We ran Boltzmann equation in r2SCAN on Zr3Ba4O10 (space group #139) and found that its ratio of coherence conductivity κ_c to total lattice thermal conductivity κ_L at room temperature (BTE with the r2SCAN functional) is 18.03 %, its ratio of the largest to the smallest principal lattice thermal conductivity at room temperature calculated with r2SCAN is 1.72, its minimum over directions of the r2SCAN lattice thermal conductivity (LTC) at room temperature is 2.06 W m⁻¹ K⁻¹, its r2SCAN average phonon linewidth-to-frequency ratio at room temperature is 4.6 % and its κ_l,avg (300 K, phonon BTE, r2SCAN) is 3.05 W m⁻¹ K⁻¹.
We ran DFT (r2SCAN) on Ni2Sc3Si3 (space group #63) and found that its r2SCAN square-wire resistivity ρ (w = 8 nm, T = 300 K, any SOC correction included) is 55.2 uOhm cm, its Drude relaxation time at room temperature (r2SCAN, with any spin-orbit correction) is 17.1 fs, its ρ_ph(77 K) from Ziman's formula (r2SCAN, with any SOC correction) is 4.98 uOhm cm, its unscreened free-carrier plasma energy (r2SCAN meta-GGA, any SOC correction included) is 2.62 eV, its (1/ρ)(dρ/dT) of the phonon-limited resistivity at room temperature in r2SCAN with any SOC correction is 0.382 % per K and its resistivity anisotropy ρ_max/ρ_min (r2SCAN, with any spin-orbit correction) is 1.95.